Calculated properties

| Compound | Symmetry | Functional | Calculated E_gap [eV] |
|---|---|---|---|
| orthorhombic InRhCa | Pnma | DFT (r2SCAN) | 0.00 |